Formula, Space group, Case, Method, Result
Ge2SiC3, Cm, "(010) surface, 4.8 Å film", HSE06, theoretical energy gap 0.00 eV
InBi, P4/nmm, "(100) surface, 12.4 Å film", PBE, work function Φ 4.00 eV